First-principles data

| Crystal | Symmetry | System | Method | Remark | Result |
|---|---|---|---|---|---|
| monoclinic C$_2$HCl$_5$ | P2$_1$/c | - | r2SCAN+rVV10 | - | shear modulus 6 GPa; tensile modulus 16 GPa |
| Sr2Nb5O9 | P4/mmm | (201) surface | r²SCAN | - | E$_{surf}$ 1.45 J/m2 |
| double perovskite strontium nickel molybdate | I4/m | - | r²SCAN | - | crystal density 5.84 g/cm^3; ΔE vs. competing phases -27 meV atom⁻¹ |
| K3GdBr3Cl3 | R3 | - | an estimate of Ce³⁺'s light (r2SCAN+U ΔSCF and a learned potential's force constants) | - | Ce(III) luminescence Stokes shift (est.) 0.14 eV; estimated spectral width of each of the two luminescence bands of trivalent cerium at 300 K 145 meV |
| orthorhombic MoCoP | Pnma | - | r²SCAN | - | formation energy from the elements -0.56 eV atom⁻¹ |
| AgCdInS3 | Cm | - | HSE06 | or more | m$_h$* in the heaviest direction (HSE06) 50 m_0 |
| tetragonal praseodymium orthovanadate | I4$_1$/amd | (100) surface | the study of adsorption in HSE06+D4 (starting from r2SCAN's structures) | - | energy of adsorption of hydrogen from D4-corrected HSE06 -0.213 eV |
| rhombohedral yttrium sesquiselenide (Y$_2$Se$_3$) | R-3m | (0001) surface | r2SCAN+D4 | - | ionization energy 6.91 eV |